Calculated properties

1. La2Y2Sc2O9 (P3m1): MACE-MPA-0 (machine-learned potential) (remark: doubtful: the cell is unstable against strain in DFT) elastic constant C11 138.0 GPa, elastic constant C12 185.5 GPa, elastic constant C13 91.66 GPa, elastic constant C33 156.1 GPa, elastic constant C44 43.10 GPa
2. Ta3Nb2C5 (C2/m): DFT (LDA) formation energy -0.66 eV/atom
3. ordered CdS$_{0.5}$Se$_{0.5}$ (P3m1): vdW-DF-C09 volume 27.0 Å³/atom
4. Fe$_{4}$Co$_{3}$Ni (Cmmm), ε_[010] = +1.5%, uniaxial: DFT-r2SCAN net magnetic moment 2.29 μB/atom
5. AuSn$_{8}$Sb (C222), +3% equibiaxial strain in (100): PET-OMAD-S (machine-learned potential) energy relative to the unstrained cell 7.814 meV/atom, mean in-plane stress, positive in tension 1.462 GPa
6. InSbSTe$_{2}$, 2D form: PBE+SOC (remark: doubtful) electron affinity 5.11 eV
7. α-MgCl$_{2}$, pressure: 4 GPa: PBE+D3(BJ) change in volume -11.53 %
8. Hf2SnSiO8 (Cmm2), -0.75% biaxial strain in the (010) plane: MACE-MPA-0 (machine-learned potential) energy relative to the unstrained cell 2.095 meV/atom, mean in-plane stress, positive in tension -3.961 GPa
9. MoReS$_{4}$, 2D form: PBE+SOC density of states within about 0.2 eV of the Fermi level 0.490 states/eV per atom
10. ordered Mo$_{0.75}$W$_{0.25}$Se$_{2}$ (Pmm2), +0.75% equibiaxial strain in (010): PBE+D3(BJ) longest distance from Se to its first shell of neighbours 2.537 Å, strain normal to the (010) plane -0.296 %
11. Fe$_{2}$Co$_{5}$ (I4/mmm): DFT (LDA) (remark: doubtful) density of states within about 0.2 eV of the Fermi level 1.543 states/eV per atom, spin polarisation near the Fermi level -12.60 %, largest spin moment on one atom 1.362 μB
12. TiTaCo$_{3}$Al$_{3}$ (P$\bar{4}$m2): PET-OMat-S (machine-learned potential) formation energy -0.27 eV/atom